CrB-type ScSi (Cmcm): calculated and measured properties

Melting point. Calculations give 2114 K with r2SCAN meta-GGA. In the lab it is 1785 °C, or 2058 K (possibly incongruent).

Thermal expansion at 300 K. Calculations give 8.784 10⁻⁶/K with GGA-PBEsol, 9.3 10⁻⁶/K with r2SCAN meta-GGA and 9.282 10⁻⁶/K with PET-OMAD-S (machine-learned potential). Experiment gives 9.4 10⁻⁶/K (293 to 853 K).